Calculated properties

| Crystal | Symmetry | Functional | Result |
|---|---|---|---|
| Zr₃Au₄Zn₄ | Immm | r2SCAN meta-GGA | average Zr Bader charge 1.49 e; average Au Bader charge -1.18 e; average Zn Bader charge 0.06 e |
| Y₂NiRhAl₄ | Amm2 | r2SCAN meta-GGA | average Y Bader charge 1.62 e; average Ni Bader charge -3.07 e; average Rh Bader charge -3.71 e; average Al Bader charge 0.89 e |
| Ba₄AuTe₃ | Pmmm | r2SCAN+rVV10 | average Ba Bader charge 1.37 e; average Au Bader charge -1.24 e; average Te Bader charge -1.42 e |
| CaPt₂GeSi | P4/nmm | r2SCAN meta-GGA | average Ca Bader charge 1.44 e; average Pt Bader charge -1.40 e; average Ge Bader charge 0.29 e; average Si Bader charge 1.07 e |
| Cs₂CuSb | Cmcm | r2SCAN+rVV10 | average Cs Bader charge 0.69 e; average Cu Bader charge -0.27 e; average Sb Bader charge -1.11 e |
| Li₆CuB₄O₁₀ | P1̄ | r2SCAN+U | average Li Bader charge 0.90 e; average Cu Bader charge 1.23 e; average B Bader charge 2.41 e; average O Bader charge -1.63 e |
| ordered Pd₃In₁.₅Ga₀.₅ | P2₁/m | r2SCAN meta-GGA | average Pd Bader charge -0.45 e; average In Bader charge 0.69 e; average Ga Bader charge 0.60 e |
| C₆H₁₈N₂O₆S₂Zn | C2/c | r2SCAN+rVV10 | average N Bader charge -1.19 e; average H Bader charge 0.18 e; average Zn Bader charge 1.38 e; average C Bader charge 0.12 e; average O Bader charge -1.37 e; average S Bader charge 2.60 e |